| Compound | Symmetry | Case | Functional | Remark | Highest-frequency Γ mode without LO–TO splitting [cm-1] |
|---|---|---|---|---|---|
| Rb₄HClBr₂ | P2/m, #10 | -3% strain applied along the [001] axis | r2SCAN | without LO-TO splitting | 468 |